{"formula": "Cu₃P (tricopper phosphide)", "sg": "P3̄m1", "case": "r2SCAN-relaxed structure", "xc": "PBEsol", "remark": "the lattice has imaginary phonons at 295 K in one or more functionals", "⟨vF⟩ [×10⁵ m/s]": 7.15}